Calculated properties

Crystal; Space group; Case; Method; Remark; Result
Cd4HgSe5; P3m1, #156; -1.2% biaxial strain in the (0001) plane; DFT (r2SCAN); -; "length of lattice vector a 4.299 Å; lattice constant c 35.87 Å; ρ 6.045 g/cm³; mean distance to the closest neighbouring atom 2.650 Å; shortest Se–X distance (X in the first shell) 2.645 Å; maximum first-shell Se–neighbour separation r_max 2.673 Å"
CaCdMo2O8; I-4, #82; +1% biaxial strain in the (100) plane; DFT (PBEsol); -; volume per atom 12.6 A^3/atom
BiGeS4Sb; R3m, #160; -; DFT (LDA); -; enthalpy of formation -0.31 eV/atom
CaO6PbTi2; Amm2, #38; -; DFT (PBE); -; "length of lattice vector a 3.761 Å; lattice parameter b 7.608 Å; lattice constant c 9.270 Å; ρ 5.496 g/cm³; mean distance to the closest neighbouring atom 1.969 Å"
InN2Sc; P3m1, #156; -; revPBE+D3(BJ)-ATM; -; static dielectric constant 12.9
wolframite InNbO4; -; +5.4% shear strain between [001] and [010]; DFT (PBE); doubtful; directionally averaged hole effective mass (harmonic mean) 2.117 m₀
Fe; Fm-3m, #225; -; r²SCAN+SOC; doubtful; "density of states within about 0.2 eV of the Fermi energy 1.588 states/eV per atom; average Fermi velocity 3.764 10⁵ m/s"
SSe5TiZr2; Cm, #8; at 2 GPa; r²SCAN+D3(BJ); doubtful: the gap is so narrow that the bands may be crossed or inverted; calculated bandgap energy 0.12 eV